First-principles data

[r2SCAN+rVV10] a single Ge adatom on monolayer MoS2 (remark: functionals disagree on its spin): shortest adatom–S bond length at the global-minimum site = 2.28 Å, z_ad − z_top(clean) at the lowest-energy site = 2.28 Å, q_Bader at the most stable adsorption site = 0.32 e, adatom local spin magnetic moment, magnitude, by Hirshfeld analysis at the energetically most favourable site = 1.24 Bohr magnetons